vdW-DF2 predicts that TiCl4 adsorbed on bare β-Mo2N(001) (coverage 0.69 per nm², intact) (remark: the surface is metastable, as it has a lower form) has a shortest bond from adsorbate Ti to surface Mo of 2.93 Å. DFT-HSE06 gives H interstitial defect in amorphous InGaZnO4, cooling rate = 270 K/ps (mean over sites, Fermi level at the conduction band minimum, against ½H2) (remark: a learned potential made the glass; not checked against measurements; some of its traps are shallow in r2SCAN, and may ionise in a larger cell) a formation energy (charge -1) of 0.39 eV. r2SCAN+rVV10 predicts that zinc blende GaN doped with 33.3% Y on the cation sites (stress-free, one quasi-random Ga32Y16N48 cell) has a volume per cation site of 26.56 Å³. r2SCAN-D4//ωB97X-D3(BJ) predicts that the association complex formed by MoO2Br2 and AlH(CH3)2 in the gas phase before they exchange ligands to yield MoH(O)2Br and Al(CH3)2Br (singlet) (remark: not checked against measurements) has an enthalpy at 298 K relative to the separated reactants of -87.0 kJ/mol. DFT-r2SCAN predicts that tetragonal Hf0.5Zr0.5O2 (P42/nmc) whose cation sites are 3.12% Ga and 3.12% Sc and whose O sites are 1.56% vacant for charge compensation (stress-free, one quasi-random Hf15Zr15GaScO63 cell) (remark: not checked against measurements) has a shortest edge of the pseudocubic cell of 5.073 Å, a middle edge of the pseudocubic cell of 5.084 Å and a longest edge of the pseudocubic cell of 5.196 Å. DFT-r2SCAN gives an O atom (bonded to 1 In, 2 Ga and 1 Zn; 3.96 Å from the defect) at interstitial H (charge -1; as a hydroxyl; nearest metals Zn at 2.3 Å, Zn at 2.4 Å, In at 2.7 Å, In at 2.7 Å and In at 3.1 Å) in a-InGaZnO (In:Ga:Zn = 5:1:6) (remark: not checked against measurements; a learned potential made the glass; metals trap two of the electrons, and in HSE06 such forms are almost never as stable as charge +1; includes a lasting rearrangement of the glass; without the cell's charged background, about 0.2 eV higher per unit of positive charge; with the core hole its sign may differ) an initial-state O 1s binding-energy shift (relative to its element's mean in the defect-free film) of 0.84 eV and an initial-state O 1s binding-energy shift (relative to the same atom without the defect) of 0.05 eV. optB88-vdW//rev-vdW-DF2 predicts that CH3C(CH2)N(ads) → CH3CN(ads) + CH2(ads) on Cu(111) (remark: not checked against measurements) has a reaction energy (each species adsorbed separately) of 1.06 eV. transition-state theory on optB88-vdW//r2SCAN+rVV10 (no better than guessing on published processes) predicts that the initial uptake of bis(ethylcyclopentadienyl)ruthenium after the inhibitor butylphosphonic acid (100 Pa; a layer with a one-molecule gap in each cell wherever it stays) on bare Ru(0001) vs. hydroxylated m-ZrO2(-111), σ(μ-OH) = 4.5 nm⁻² (precursor at 10 Pa) (remark: r2SCAN+rVV10 missed its lab check on sticking probabilities; first steps on ideal surfaces, not a film's selectivity; this approach missed its lab check on selectivity; uptake on Ru(0001) is rough; uptake on ZrO2 is rough) has a log10 of the uptake rate on Ru(0001) over that on ZrO2 (250 °C) of 5.4. DFT-r2SCAN gives the Σ3 (77-5)/(-1 -1 11)[1-10] asymmetric tilt grain boundary in fcc Ag (remark: not checked against measurements; may depend on the cell's size) a work of separation to the crystal's plain, relaxed faces of 1.66 J/m². transition-state theory on rev-vdW-DF2//r2SCAN+rVV10 (no better than guessing on published processes) predicts that the initial uptake of bis(ethylcyclopentadienyl)ruthenium after the inhibitor 3-hexyne (100 Pa; a layer with a one-molecule gap in each cell wherever it stays) on bare Ru(0001) versus amorphous Si3N4 with 4.3 NH2 and 4.3 NH per nm² (precursor at 10 Pa) (remark: this method missed its lab check on sticking probabilities; first steps on ideal surfaces, not a film's selectivity; one patch of a glass that a learned potential made; the slab has a lower form; this approach missed its lab check on selectivity; uptake on Ru(0001) is rough; uptake on Si3N4 is rough) has a log10 of the uptake rate on Ru(0001) over that on Si3N4 (150 °C) of 17.1, a log10 of the uptake rate on Ru(0001) over that on Si3N4 (250 °C) of 13.8 and a log10 of the uptake rate on Ru(0001) over that on Si3N4 (350 °C) of 11.6. ωB97X-D3(BJ) gives gaseous IrCl2 (name: iridium dichloride) a Ir-Cl distance (center to ligand) of 2.188 Å and a Cl-Ir-Cl angle of 180 degrees. rev-vdW-DF2 predicts that Ti(CH3)Br3 adsorbed on Al-terminated Al3Ti(110) has a shortest bond from adsorbate Ti to surface Ti of 2.76 Å, a shortest bond from adsorbate Ti to surface Al of 2.78 Å, a shortest bond from adsorbate Br to surface Al of 2.50 Å, a shortest bond from adsorbate C to surface Al of 2.14 Å, a longest Ti-Br bond length within the adsorbate of 2.64 Å and a Ti-C bond length within the adsorbate of 2.35 Å. LAK on r2SCAN geometries gives an In atom (bonded to 6 O at 2.06 to 2.28 Å) in a-InGaZnO (In:Ga:Zn = 3:2:1) (defect-free, quenched sample 1) (remark: such values missed their lab check, which had only other elements; a learned potential made the glass) a quadrupole coupling C_Q of ¹¹⁵In of 196 MHz. ωB97M-V//r2SCAN+rVV10 gives the reaction O-H* + HfCl4 → O-HfCl3* + HCl on beta-Si3N4 (0001) with 6.0 OH and 6.0 NH groups per nm² (1.50 nm² cell) (remark: not checked against measurements; the slab has a lower form) a reaction energy (from the separated reactants to the adsorbed products) of -0.33 eV, a reaction energy (from the separated reactants to the separated products) of 0.06 eV, a reaction energy (from the separated reactants to the separated products, with the surface annealed) of -0.20 eV and a desorption energy of the gaseous product of 0.39 eV. r2SCAN+rVV10 predicts that the reaction SiPh(OMe)3 → SiPh(OMe)2* + OMe* (SiPh(OMe)3 = trimethoxy(phenyl)silane) on a-Al2O3 slab with 7.2 surface OH per nm² (2.22 nm² cell) (remark: this method missed its lab check on barriers; one patch of a glass that a learned potential made; the slab has a lower form) has an activation barrier (from the adsorbed state) of 1.08 eV and a transition-state energy (relative to the separated reactants) of -0.59 eV. LC-ωPBE-D3(BJ)/SMD//B3LYP-D4 predicts that the aqueous cleavage of the Si-O bond of Si(OH)3-OH by HF2⁻ with NH4⁺ (3 further explicit waters, etchant at 1 mol/L, its parts already together, associative path) (remark: this method missed its lab check) has a Gibbs energy barrier at 25 °C (largest rise from the reactants or any minimum reached first) of 50.5 kJ/mol and a log10 of the Eyring rate per bond in s⁻¹ (25 °C, 1 mol/L of preassociated etchant) of 3.9. r2SCAN+rVV10//rev-vdW-DF2 predicts that the surface reaction *HCl → *Cl + *H on the Rh(111) surface already carrying 4.0 chlorine atoms per nm² (1.01 nm² cell) (remark: the same calculation in rev-vdW-DF2 missed its lab check on clean surfaces' barriers; the saddle is mainly another motion than the bond's breaking; the slab's lower magnetic state isn't used) has a reverse activation barrier from the separately adsorbed products of 1.16 eV. HSE06 on r2SCAN geometries gives a Ga atom (neighbours O at 1.84, 1.89, 1.91, 1.91 and 2.30 Å; nearest metal Ga at 2.79 Å; 4.67 Å from the defect) at an O vacancy holding one H (charge 0; as H on metal; the missing O was bonded to 3 Ga; nearest metals Ga at 1.7 Å, Ga at 2.0 Å, Ga at 2.2 Å, Ga at 3.0 Å and Ga at 3.4 Å) in a-Ga2O3 (remark: not checked against measurements; a learned potential made the glass; this method's Ga and In couplings were 30 to 70% too small in two measured radicals; the isotropic part lacks core polarization; this form is never the stable one in HSE06) an isotropic ⁶⁹Ga hyperfine coupling of 82.0 MHz, a principal ⁶⁹Ga hyperfine value (smallest in size) of 79.0 MHz, a principal ⁶⁹Ga hyperfine value (middle in size) of 79.0 MHz and a principal ⁶⁹Ga hyperfine value (largest in size) of 88.0 MHz. HSE06 on r2SCAN geometries predicts that an O vacancy (charge +1; the missing O was bonded to 1 Ga and 3 Zn; nearest metals Zn at 1.8 Å, Zn at 1.8 Å, Zn at 2.1 Å, Ga at 2.7 Å and In at 3.5 Å) in a-InGaZnO (In:Ga:Zn = 1:2:1) (remark: not checked against measurements; a learned potential made the glass; it may ionize in a larger cell; this form is never the stable one in HSE06) has a standard deviation of the whole ESR pattern from In, Ga and H hyperfine splittings of 19.4 mT, a standard deviation of the whole ESR pattern from In, Ga and H hyperfine splittings (without the nucleus that adds most) of 14.8 mT and a participation ratio of the spin (as a share of a cell of about 170 atoms) of 0.052. r2SCAN+rVV10 predicts that wurtzite AlN co-doped with Mg (12.5% of cation sites) and Sn (12.5% of cation sites) (stress-free, one quasi-random Al36Mg6Sn6N48 cell) has a mean Bader charge of Al of 2.50 e, a mean Bader charge of Sn of 2.02 e, a mean Bader charge of Mg of 1.69 e and a mean Bader charge of N of -2.34 e. r2SCAN+rVV10 gives a surface Co atom (bonded to 9 Co, and to Al of the adsorbate; level with the adsorbate-free surface's top heavy atom; one of 3 alike) beside reacted AlEt3 (split into C4H10Al (on Co) and C2H5 (on Co)) on adsorbate-free Co(0001) (coverage 1.19 per nm²) (remark: other products may be lower) a shortest bond length Co-Co of 2.38 Å, a longest bond length Co-Co of 2.50 Å and a bond length Co-Al (to the adsorbate) of 2.49 Å. ωB97M-V/SMD//B3LYP-D4 with no outer waters gives the aqueous conversion of [In(C7H5O2)(H2O)5]²⁺ (octahedral, singlet, ligand bound by 1 carboxyl O) to [In(C7H5O2)(H2O)6]²⁺ (pentagonal bipyramidal, singlet, ligand bound by 1 carboxyl O) (balanced by liquid water; ligand, in any protonation state: benzoate) (remark: not checked against measurements) a standard Gibbs energy change at 25 °C of 20.6 kJ/mol. ωB97M-V/SMD//B3LYP-D4 with no outer waters gives [Sn(C5H7O2)(H2O)2]⁺ in aqueous solution (distorted seesaw, singlet, ligand bound by 2 carbonyl O; ligand, in any protonation state: acetylacetonate) an intrinsic atomic orbital charge on Sn of 1.19 e, an intrinsic atomic orbital charge on the acetylacetonate ligand of -0.44 e, a mean intrinsic atomic orbital charge per water ligand of 0.13 e and an intrinsic atomic orbital charge on the most positive H of 0.429 e. CCSD(T)//PBE0-D3(BJ) predicts that the gas-phase reaction PMe2I → PMe2 + I has a bond dissociation enthalpy at 298 K of 226.0 kJ/mol. ωB97M-V//ωB97X-D3(BJ) gives the gas-phase dissociative electron attachment e⁻ + Al(dmae) → Al + dmae⁻ (dmae: 2-dimethylaminoethoxo) (remark: not checked against measurements) a thermochemical threshold energy at 0 K of 3.59 eV. r2SCAN + Landauer transport gives Zn at the Σ5 (210)[001] symmetric tilt grain boundary of Ir (fcc) (substituting for Ir, 1.21 solute atoms per nm²) (remark: this method missed its lab check on pure metals' clean boundaries; may not be converged) a specific resistance added to the clean boundary's of 0.119 fΩ m², a specific resistance of 0.575 fΩ m², a mean electron reflection probability of 54.1 % and a Landauer conductance per area of 0.9416 ×10¹⁵ S/m². RPBE-D3//r2SCAN+rVV10 predicts that WF6 on hydroxyl-covered wurtzite ZnO(0001), bridging OH density 5.6 nm⁻² (coverage 0.92 per nm², intact) (remark: not checked against measurements; the slab has an unscreened polarization field; a bond of the surface opens) has an adsorption energy (negative if bound) of -2.56 eV. r2SCAN+rVV10 predicts that N2 adsorbed on the W(110)(2×1)-O surface with O in threefold hollows at 1/2 ML (coverage 0.88 per nm², intact) has a shortest bond from adsorbate N to surface W of 2.13 Å and a largest change in N-N bond length on adsorption of 0.017 Å. PBEsol on HSE06 geometries predicts that the model's 3 O atoms bonded to four In in the amorphous In3GaZn2O8 in a stack of all-amorphous HfO2-on-In3GaZn2O8 stack (remark: atoms' shifts narrowly missed their lab check; one small model of the interface) has a mean initial-state O 1s binding-energy shift (relative to the mean line inside the amorphous In3GaZn2O8) of 0.31 eV, a lowest initial-state O 1s binding-energy shift (relative to the mean line inside the amorphous In3GaZn2O8) of -0.01 eV and a highest initial-state O 1s binding-energy shift (relative to the mean line inside the amorphous In3GaZn2O8) of 0.73 eV. r2SCAN+rVV10 + transition-state theory with a kT/h prefactor gives an O dangling bond (backed by one Ge) near the interface of GeO2 on Ge(001) (5.0 Å into the amorphous GeO2 from interface 2, total charge 0, reaction: O-H + H′2 → O-H′ + HH′) (remark: one path at one site in one model; not checked against measurements) a log10 of the zero-point-corrected forward rate per second (at 125 °C) of -21.9, a log10 of the zero-point-corrected forward rate per second (at 400 °C) of -7.4, a log10 of the zero-point-corrected reverse rate per second (at 125 °C) of -21.8 and a log10 of the zero-point-corrected reverse rate per second (at 400 °C) of -7.4. r2SCAN+rVV10 predicts that Sc-doped wurtzite GaN with Sc on 33.3% of cation sites ((0001) film at -3% biaxial strain, one quasi-random Ga32Sc16N48 cell, single domain) has a clamped-ion piezoelectric constant e33 of -1.06 C/m², an internal-strain part of the piezoelectric constant e33 of 1.86 C/m² and a clamped-ion elastic constant C33 of 400 GPa. ωB97M-V//ωB97X-D3(BJ) gives the gas-phase dissociation ZrMe(OMe)⁻ → ZrMe + OCH3⁻ (remark: not checked against measurements; a ground state's spin is unsure) a dissociation energy at 0 K of 4.11 eV.